DFT results

Compound, Symmetry, System, Theory, Remark, Result
As1 Bi2 P1 Ti4, P2/m, -, BEEF-vdW, -, density of states N(E) averaged over approximately EF ± 0.2 eV 0.708 states/eV per atom
intermetallic BaSrZn4, Imm2, -, HSE, -, theoretical band gap Eg 0.0 eV
barium beryllium nitride (Ba2BeN2), I4/mmm, -, MACE-MPA-0 (machine-learned potential), -, average volume per atom 21 Å3/atom
intermetallic Ba2PtGa, R3m, -, r²SCAN+rVV10, -, average volume per atom 38 Å3/atom
YCo2SiAs, Fmm2, -, WC, -, magnetic moment 0.2 μB/atom
copper(II) molybdate-III, -, (010)-plane biaxial strain: -4.5%, r²SCAN, not the ground state; without LO-TO splitting, ω_max(Γ) 893 cm^-1
Br1 Cl1 F4 Hf1 K2, Cm, -, r²SCAN, -, mass density 3.826 g/cm^3; ⟨dNN⟩ 2.278 Å; lattice parameter b 6.068 Å; cell length c 5.130 Å; lattice angle β of the conventional cell 93.45 degrees; mean nearest-neighbour (NN) separation for chlorine 2.487 Å
cesium potassium cadmium sulfide (CsKCdS2), P3m1, -, r²SCAN, -, mass density 3.541 g/cm^3; ⟨dNN⟩ 2.880 Å; length of lattice vector a 4.861 Å; cell length c 7.986 Å; average distance from the K site to its 7 nearest neighbors 3.139 Å